Compound & Symmetry & System & Method & Remark & Electron effective mass [m₀] & experiment \\
\hline
triclinic Zn$_4$HfGeSi$_2$N$_8$ & P1 & - & GLLB-SC & - & 0.31 & - \\
orthorhombic ordered Mg$_{0.5}$Zn$_{0.5}$O & Pmn2$_1$ & - & PBE & - & 0.26 & - \\
rhombohedral Na$_2$TaNbO$_6$ & R3 & biaxial ε$_∥$ = -1%, (0001) plane & AM05 & - & 0.74 & - \\
monoclinic TaVMoO$_8$ & Cm & uniaxially strained by +2% along [001], zero transverse strain & r²SCAN+rVV10 & - & 1.31 & - \\
tetragonal YSc$_2$GaN$_4$ & I4/mmm & - & PBEsol & - & 0.28 & - \\
B2HfO5 & P21/c & +2.25% shear strain between [001] and [010] & PBE & - & 2.07 & - \\
orthorhombic Nb$_2$O$_5$ (niobium(V) oxide) & Cmmm & - & r²SCAN & doubtful & 0.42 & Nb2O5 (α): electron mass 4 m_e (oxygen-deficient, n-type, Seebeck effect) \\
monoclinic PtPdSe$_2$S$_2$ & P2$_1$/c & +1.6% biaxial strain parallel to (001), zero out-of-plane strain & PBE & doubtful: it relaxed to a cell whose proportions differ from the given one's by over 8% & 1.00 & - \\